DFT results

GaAl2N3, thin (010)-oriented layer, approximately 14 Å thick, {110} in cubic notation, with yttrium replacing the outermost aluminum / DFT-LDA / ionization energy 3.22 eV
HgMg2SeTe2(100) (Imm2), 9.0 Å thick / GGA-PBE / ionization energy 5.46 eV
polar orthorhombic hafnia(100) (Pca21), 7.8 Å thick / HSE06@PBE / ionization energy 8.36 eV
ordered Zr0.5Ti0.5O2(001) (P2/c), 12.7 Å thick / r2SCAN meta-GGA / ionization energy 6.35 eV
CdBeSeTe(11-20) (P3m1), 8.3 Å thick / PBE+D3(BJ) / ionization energy 5.67 eV
magnesium silicon nitride(11-20) (P3m1), 6.2 Å thick / HSE06@PBE / ionization energy 5.91 eV
tantala(010) (Cmmm), 12.9 Å thick / GGA-PBEsol / ionization energy 5.62 eV
rhombohedral boron nitride, freestanding sheet, 4-layer-thick film / vdW-DF2 (remark: doubtful) / ionization energy 5.77 eV
ordered In0.5Ga0.5P(11-20) (P3m1), 8.0 Å thick / HSE06@PBE / ionization energy 5.82 eV
GaAlNP(11-20) (P3m1), 7.1 Å thick / GGA-PBE / ionization energy 5.39 eV
ordered InTe0.5Se0.5 (R3m), freestanding sheet, 3-layer-thick film / PW91 (remark: doubtful) / ionization energy 4.89 eV
InGaTe5 (I-4), (100) surface, 7.9 Å film / HSE06@PBE / ionization energy 5.71 eV
GeSi5 (I-4m2), (100) surface, 3.9 Å film, hydrogen-capped / GGA-PBE / ionization energy 5.08 eV
zirconium germanate(010) (Cmmm), 6.8 Å thick / GGA-PBE / ionization energy 7.45 eV
Ge2SiH, sheet, with Br for the outermost H / WC / ionization energy 5.36 eV
NaLiS2 (C2/m), (010) surface, 4.6 Å film / GGA-PBE / ionization energy 5.19 eV
ordered InP0.5As0.5(11-20) (R3m), 6.3 Å thick / PBEsol+D3 / ionization energy 5.06 eV
ordered Mg0.5Cd0.5O(110) (P4/mmm), 9.2 Å thick / PW91 / ionization energy 4.36 eV
indium monotelluride (R3m), freestanding sheet, 1 layer thick / HSE06@PBE / ionization energy 5.80 eV
In2GaP3(100) (Imm2), 6.1 Å thick / GGA-PBE / ionization energy 5.30 eV
hexagonal-diamond Ge (P63/mmc), (10-10) surface, 10.4 Å film, hydrogen-capped / HSE06 hybrid DFT / ionization energy 4.69 eV
MnBi2Te4 (R-3m), freestanding sheet, 1 layer thick / TPSS / ionization energy 4.75 eV
lead(II) oxide, freestanding sheet / MS2 / ionization energy 4.97 eV
MgZn2O3(010) (Imm2), 14.5 Å thick / GGA-PBEsol / ionization energy 6.19 eV